Calculations on a Ga atom (neighbours O at 1.88, 1.94, 2.02 and 2.05 Å; H at 1.59 Å; nearest metal Ga at 3.02 Å; 1.59 Å from the defect) at an O vacancy holding one H (charge -1; as H on metal; the missing O was bonded to 2 In and 2 Ga; nearest metals Ga at 1.8 Å, Ga at 2.3 Å, In at 2.5 Å, Zn at 3.4 Å and In at 3.5 Å) in amorphous InGaZnO4 (cooled at 270 K/ps) with LAK on r2SCAN geometries (remark: such values missed their lab check; a learned potential made the glass; the structure isn't a minimum in HSE06; it may ionize in a larger cell; metals trap two of the electrons, and in HSE06 such forms are almost never as stable as charge +1; includes a lasting rearrangement of the glass) yield a ⁷¹Ga quadrupolar coupling constant C_Q of -24.0 MHz and a η (EFG) of 0.20.